First-principles data

With HSE06, we obtain for an oxygen vacancy defect adjacent to a tungsten dopant on a hafnium site (VO–WHf) in monoclinic HfO2 (energetically preferred configuration in each charge state) (remark: its two charges lie on unlike sites or axes; not checked against measurements) a (0/1-) thermodynamic transition level above the valence band edge of 4.64 eV, a pressure coefficient of the energy separation from the VBM up to the (0/-1) level of 24 meV/GPa and a pressure coefficient of the depth of the (0/-1) charge transition level below the conduction band edge of -24 meV/GPa.
Calculations on Al on Zr's site in HfZrO4 [P21] (an ordered alloy) with r²SCAN with HSE06 band edges (remark: the host's gap may be too narrow; the carriers probably lie mostly on the host's atoms; this method missed its lab check) yield a (1+/1-) thermodynamic transition level above the valence band edge of 1.17 eV and a (1+/1-) thermodynamic transition level below the conduction band edge of 4.53 eV.
With DD-RSH-CAM, we obtain for a silicon dopant on a nitrogen site (SiN) in GaN (remark: this method missed its lab check) a (3+/1+) thermodynamic transition level above the valence band edge of 1.28 eV, a (3+/1+) thermodynamic transition level below the conduction band edge of 2.36 eV, a (1+/0) thermodynamic transition level above the valence band edge of 1.61 eV, a (1+/0) thermodynamic transition level below the conduction band edge of 2.02 eV, a (0/1-) thermodynamic transition level above the valence band edge of 2.14 eV and a (0/1-) thermodynamic transition level below the conduction band edge of 1.50 eV. In experiments on GaN (P63mc), the defect level below the conduction band is 28 meV (for Si, donor, ion-implanted), the defect level below the conduction band is 0.37 eV (for Si, deep trap associated with Si, not the shallow donor), the defect level above the valence band is 224 meV (for Si, acceptor on N site, low concentration) and the defect level above the valence band is 0.19 eV (for Si, acceptor).
With DD-RSH-CAM, we obtain for interstitial arsenic (As_i) in B4C [#8] (remark: a lower state may be missing; the guest may have taken a host atom's site; this method missed its lab check) a (3+/1+) thermodynamic transition level above the valence band edge of 0.35 eV, a (3+/1+) thermodynamic transition level below the conduction band edge of 3.67 eV, a (1+/1-) thermodynamic transition level above the valence band edge of 1.90 eV and a (1+/1-) thermodynamic transition level below the conduction band edge of 2.12 eV.
With dielectric-dependent range-separated hybrid r²SCAN, we obtain for Te vacancy filled by CH in a freestanding 2H-MoTe2 monolayer (remark: such values missed their lab check) a (0/1-) thermodynamic transition level above the valence band edge of 0.65 eV, a (0/1-) thermodynamic transition level below the conduction band edge of 1.26 eV and an ε(0/-1) − E_vac of -4.75 eV.
Calculations on the Zr_W-V_S defect pair in a free-standing 2H-WS2 monolayer with r²SCAN+rVV10 with spin–orbit coupling (remark: such values missed their lab check) yield a (0/1-) thermodynamic transition level above the valence band edge of 0.51 eV, a (0/1-) thermodynamic transition level below the conduction band edge of 1.20 eV, an ε(0/-1) − E_vac of -5.21 eV, a (1-/2-) thermodynamic transition level above the valence band edge of 1.48 eV, a (1-/2-) thermodynamic transition level below the conduction band edge of 0.23 eV and an ε(-1/-2) − E_vac of -4.24 eV.
With DD-r²SCAN, we obtain for an oxygen vacancy defect adjacent to an arsenic dopant on a silicon site (VO–AsSi) in α-quartz SiO2 [#154] (overall spin moment 0 μB when the defect charge is +1, 1 μB when it is 0, metastable arrangement when it is +1) a (1+/0) thermodynamic transition level above the valence band edge of 6.24 eV and a (1+/0) thermodynamic transition level below the conduction band edge of 4.34 eV.
Calculations on two adjacent Se vacancies across the layer in suspended single-layer 1T-SnSe2 with r²SCAN+rVV10 (remark: such values missed their lab check) yield a (2+/1+) thermodynamic transition level above the valence band edge of -0.05 eV, a (2+/1+) thermodynamic transition level below the conduction band edge of 1.16 eV, an ε(+2/+1) − E_vac of -6.39 eV, a (1+/0) thermodynamic transition level above the valence band edge of 0.53 eV, a (1+/0) thermodynamic transition level below the conduction band edge of 0.57 eV and an ε(+1/0) − E_vac of -5.80 eV.
Calculations on a carbon vacancy defect adjacent to a boron dopant on a carbon site (VC–BC) in 4H-SiC [#186] (energetically preferred configuration in each charge state) with r2SCAN (remark: not checked against measurements) yield a (1+/0) thermodynamic transition level above the valence band edge of 1.54 eV, a pressure coefficient of the energy separation from the VBM up to the (+1/0) level of -5 meV/GPa and a pressure coefficient of the depth of the (+1/0) charge transition level below the conduction band edge of 8 meV/GPa.
With r²SCAN with HSE06 band edges, we obtain for a palladium dopant on a zirconium site (PdZr) in ferroelectric orthorhombic ZrO2 (remark: less sure for a partly filled d or f shell; the host's gap may be too narrow) a (1+/0) thermodynamic transition level above the valence band edge of 0.92 eV, a (1+/0) thermodynamic transition level below the conduction band edge of 4.58 eV, a (0/1-) thermodynamic transition level above the valence band edge of 2.14 eV, a (0/1-) thermodynamic transition level below the conduction band edge of 3.36 eV, a (1-/2-) thermodynamic transition level above the valence band edge of 2.80 eV and a (1-/2-) thermodynamic transition level below the conduction band edge of 2.70 eV.
With DD-RSH-CAM + a hydrogenic model with r²SCAN's band mass, we obtain for Sc on Hf's site in 1T-HfS2 [P-3m1] (remark: less sure for a partly filled d or f shell; this method missed its lab check) a (0/1-) thermodynamic transition level above the valence band edge of 0.03 eV and a (0/1-) thermodynamic transition level below the conduction band edge of 2.02 eV.
With HISS, we obtain for interstitial cadmium (Cd_i) in Si (overall spin moment 0 μB when the defect charge is +2, 1 μB when it is +1) (remark: one charge is never the lowest (negative U); this method missed its lab check) a (2+/1+) thermodynamic transition level above the valence band edge of 0.83 eV and a (2+/1+) thermodynamic transition level below the conduction band edge of 0.58 eV.
With r2SCAN, we obtain for interstitial O in amorphous InGaZnO4 of low density (4.75 g/cm³) (at a site where it rests at charge 0 as a peroxide ion, with O bonded to Ga at 1.94 Å, Zn at 2.21 Å, and O bonded to Ga at 2.05 Å, In at 2.21 Å) (remark: a learned potential made the glass; not checked against measurements, and a related check on crystals missed; one site in one model; includes a lasting rearrangement of the glass) a (0/2-) thermodynamic transition level above the valence band edge of 0.49 eV.
With HSE06 on r²SCAN geometries, we obtain for an extra Mo atom in amorphous La2O3 (mean over cells' lowest sites) (remark: not checked against measurements; a learned potential made the glass; charge or spin leaves the guest in some cells; this method may prefer other sites) a (3+/1+) thermodynamic transition level above the valence band edge of 3.59 eV.
With DD-r²SCAN, we obtain for Pt on Ga's site in CuAu-I ordered InGaAs2 [P-4m2] (net spin 0 μB at charge +1 and 1 μB at charge 0) (remark: the spin is unsure) a (1+/0) thermodynamic transition level above the valence band edge of 0.19 eV and a (1+/0) thermodynamic transition level below the conduction band edge of 0.46 eV.
Calculations on an interstitial In atom in Si-rich hydrogenated amorphous silicon nitride (a-SiN:H) containing 13 at.% H (mean over the most stable site of each cell) with HSE06 on r²SCAN geometries (remark: not checked against measurements; the glass is a bond-switching model; a charge between them is left out, as it didn't stay on the guest; inside a band) yield a (3+/1+) thermodynamic transition level above the valence band edge of -0.01 eV.
With DD-r²SCAN, we obtain for a boron dopant on a silicon site (BSi) in HfSiO4 [#141] (energetically preferred configuration in each charge state) (remark: not checked against measurements) a (0/1-) thermodynamic transition level above the valence band edge of 1.98 eV, a pressure coefficient of the energy separation from the VBM up to the (0/-1) level of -6 meV/GPa and a pressure coefficient of the depth of the (0/-1) charge transition level below the conduction band edge of 30 meV/GPa.
Calculations on O2 group replacing one S atom in a suspended 1T-SnS2 monolayer with dielectric-dependent range-separated hybrid r²SCAN (remark: such values missed their lab check) yield a (2+/0) thermodynamic transition level above the valence band edge of 1.01 eV, a (2+/0) thermodynamic transition level below the conduction band edge of 2.57 eV and an ε(+2/0) − E_vac of -7.01 eV.
Calculations on interstitial oxygen (O_i) in ZnO (energetically preferred configuration in each charge state) with HSEsol (remark: not checked against measurements) yield a (1+/0) thermodynamic transition level above the valence band edge of 0.58 eV, a pressure coefficient of the energy separation from the VBM up to the (+1/0) level of -19 meV/GPa and a pressure coefficient of the depth of the (+1/0) charge transition level below the conduction band edge of 34 meV/GPa.
With dielectric-dependent range-separated hybrid r²SCAN, we obtain for isolated bromine adatom on an unsupported 2H-MoS2 monolayer (remark: such values missed their lab check) a (1+/0) thermodynamic transition level above the valence band edge of 0.61 eV, a (1+/0) thermodynamic transition level below the conduction band edge of 2.14 eV, an ε(+1/0) − E_vac of -6.05 eV, a (0/1-) thermodynamic transition level above the valence band edge of 1.82 eV, a (0/1-) thermodynamic transition level below the conduction band edge of 0.94 eV and an ε(0/-1) − E_vac of -4.84 eV.
Calculations on the Cl-on-N defect in suspended monolayer β-ZrNCl with rev-vdW-DF2 (remark: depends on the cell's size; a carrier spreads over the cell; the same atoms are lower as another defect; such values missed their lab check) yield a (1+/0) thermodynamic transition level above the valence band edge of 1.48 eV, a (1+/0) thermodynamic transition level below the conduction band edge of 0.43 eV and an ε(+1/0) − E_vac of -5.40 eV.
Calculations on adjacent Se vacancies in the same plane of free-standing monolayer 1T-ZrSe2 with r²SCAN+rVV10 (remark: a shallow level, mostly set by the cell's size; depends on the cell's size; an unsure charge correction; such values missed their lab check) yield a (2+/1+) thermodynamic transition level above the valence band edge of 0.45 eV, a (2+/1+) thermodynamic transition level below the conduction band edge of 0.39 eV and an ε(+2/+1) − E_vac of -5.54 eV.
Calculations on a boron dopant on a scandium site (BSc) in C-type Sc2O3 (at the 24d position, 6 × O at ⟨d⟩ = 2.12 Å) with DD-RSH-CAM (remark: the carriers may be the host's own; a charge may not be stable; the host's gap may be too wide) yield a (4+/2+) thermodynamic transition level above the valence band edge of 1.67 eV and a (4+/2+) thermodynamic transition level below the conduction band edge of 5.61 eV.
Calculations on a fluorine dopant on an oxygen site (FO) in rhombohedral BaTiO3 with DD-RSH-CAM (remark: this method missed its lab check) yield a (1+/0) thermodynamic transition level above the valence band edge of 3.87 eV and a (1+/0) thermodynamic transition level below the conduction band edge of 1.43 eV.
Calculations on interstitial chlorine (Cl_i) in γ-InSe with HSE06 (remark: a lower state may be missing; a charge may not be stable; this method missed its lab check) yield a (1+/1-) thermodynamic transition level above the valence band edge of 1.09 eV and a (1+/1-) thermodynamic transition level below the conduction band edge of 0.07 eV.
With r²SCAN+rVV10, we obtain for substitutional O on the Bi site in freestanding BiOCl monolayer (remark: the carrier is lower when delocalised; the same atoms are lower as another defect; one charge is never the lowest in HSE06 (negative U); such values missed their lab check) a (2+/1+) thermodynamic transition level above the valence band edge of -0.01 eV, a (2+/1+) thermodynamic transition level below the conduction band edge of 3.21 eV and an ε(+2/+1) − E_vac of -7.72 eV.
With r²SCAN with HSE06 band edges + a hydrogenic model with r²SCAN's band mass, we obtain for interstitial B in rutile SnO2 [P42/mnm] (remark: a lower state may be missing; the host's gap may be too narrow) a (2+/1+) thermodynamic transition level above the valence band edge of 2.75 eV, a (2+/1+) thermodynamic transition level below the conduction band edge of 0.10 eV, a (1+/0) thermodynamic transition level above the valence band edge of 2.83 eV and a (1+/0) thermodynamic transition level below the conduction band edge of 0.02 eV.
With DD-r²SCAN, we obtain for interstitial hydrogen adjacent to a fluorine dopant on an oxygen site (H_i–F_O) in wurtzite BeO [#186] (energetically preferred configuration in each charge state) (remark: the pair may not be bound; not checked against measurements) a (2+/0) thermodynamic transition level above the valence band edge of 5.55 eV, a pressure coefficient of the energy separation from the VBM up to the (+2/0) level of 2 meV/GPa and a pressure coefficient of the depth of the (+2/0) charge transition level below the conduction band edge of 49 meV/GPa.
With r2SCAN, we obtain for a sulfur divacancy (VS–VS) in zinc blende ZnS [#216] (energetically preferred configuration in each charge state) (remark: not checked against measurements) a (2+/0) thermodynamic transition level above the valence band edge of 1.20 eV, a pressure coefficient of the energy separation from the VBM up to the (+2/0) level of -111 meV/GPa and a pressure coefficient of the depth of the (+2/0) charge transition level below the conduction band edge of 170 meV/GPa.
With DD-RSH-CAM, we obtain for a gallium dopant on an arsenic site (GaAs) in monoclinic As2Se3 (4e position, CN = 3 (Se), average neighbour distance 2.42 Å) (remark: a charge may not be stable; a lower state may be missing) a (0/2-) thermodynamic transition level above the valence band edge of 2.15 eV and a (0/2-) thermodynamic transition level below the conduction band edge of 0.03 eV.
With r²SCAN with HSE06 band edges, we obtain for a copper dopant on a gallium site (CuGa) in GaP (remark: a charge may not be stable; less sure for a partly filled d or f shell; this method missed its lab check) a (0/1-) thermodynamic transition level above the valence band edge of 0.22 eV and a (0/1-) thermodynamic transition level below the conduction band edge of 2.04 eV. Experimentally, GaP (F-43m) has a defect level above the valence band of 540 meV (for Cu, deep acceptor, Cu3+ (d8)) and a defect level above the valence band of 580 meV (for Cu, acceptor).
Calculations on P on Ga's site in zinc-blende GaAs [F-43m] with r²SCAN with HSE06 band edges (remark: spin-orbit coupling matters here, and is left out) yield a (2+/1+) thermodynamic transition level above the valence band edge of 0.54 eV, a (2+/1+) thermodynamic transition level below the conduction band edge of 0.81 eV, a (1+/0) thermodynamic transition level above the valence band edge of 0.91 eV and a (1+/0) thermodynamic transition level below the conduction band edge of 0.45 eV.